Calculated properties

intermetallic Hf$_{3}$TiSn$_{2}$ (space group Fmm2) / DFT-r2SCAN / density of states within about 0.2 eV of the Fermi level 0.370 states/eV per atom / shear modulus (Hill average) 63.16 GPa / Young's modulus (Hill average) 160.8 GPa / Poisson's ratio (Hill average) 0.273 / longitudinal speed of sound in a polycrystal 4.367 km/s / transverse speed of sound in a polycrystal 2.440 km/s
intermetallic Co$_{4}$Ni (space group Immm) / WC / magnetic moment 1.44 μB per atom
CsAgF5 (space group C2/m) / r2SCAN+D3(BJ) / formation energy -1.70 eV per atom
cesium bismuth sulfide CsBiS$_{2}$ (space group R3m) / PBEsol+D3(BJ) / calculated smallest direct gap 1.437 eV; vs experiment: CsBiS2 (β, CsSbS2 type, P21/c): band gap = 1.43 eV
intermetallic HgAl$_{2}$ (space group Fm$\bar{3}$m) / DFT (LDA) / density of states within about 0.2 eV of the Fermi level 0.262 states/eV per atom / mean Fermi velocity 10.38 10⁵ m/s
CaFe2HfO6 (space group R3) / PBEsol+SOC (remark: not the ground state) / largest spin moment on one atom 3.766 μB / largest orbital moment on one atom, in size 0.047 μB
indium aluminum phosphide InAl$_{5}$P$_{6}$ (space group R3) / PBEsol+D3(BJ) / volume 20.6 Å³ per atom
Bi$_{2}$Si$_{2}$O$_{7}$ (space group C2/m), at p = 12 GPa / DFT-r2SCAN / volume 11.9 Å³ per atom
cesium peroxide (space group Cmce) / DFT-r2SCAN / static dielectric constant 8.6
CdZn3S4 (space group P-4m2) / PET-OMat-S+D3(BJ) (machine-learned potential) / mean lattice thermal conductivity at 300 K 12.44 W/(m K) / lattice thermal conductivity across the c axis at 300 K 13.73 W/(m K) / lattice thermal conductivity along the c axis at 300 K 9.867 W/(m K) / mean lattice thermal conductivity at 300 K with a single isotope of each element 13.32 W/(m K)
niobium tantalum carbide NbTa$_{2}$C$_{2}$ (space group R$\bar{3}$m) / PET-OMAD-S (machine-learned potential) / lowest optical phonon at the zone centre (negative if imaginary) 88.20 cm⁻¹
intermetallic Zr$_{2}$MoPd (space group Fm$\bar{3}$m) / DFT-HSE06 (remark: doubtful: it includes the strain energy of another functional's geometry) / formation energy -0.38 eV per atom